Calculated properties

Compound, Symmetry, Method, Result
Hf₅Si₃N, "P6₃/mcm, No. 193", DFT-PBEsol, density 11.50 g/cm³; energy above competing phases -21 meV/atom; states at Fermi level 0.31 per eV per atom
Ti₄NiC₂, "Cmcm, No. 63", DFT-r2SCAN, density 5.26 g/cm³; energy above competing phases 39 meV/atom; cohesive energy 6.24 eV/atom; states at Fermi level 0.48 per eV per atom